First-principles data

SnSiC in Imm2, #44 / DFT-r2SCAN / E_form 0.58 eV atom⁻¹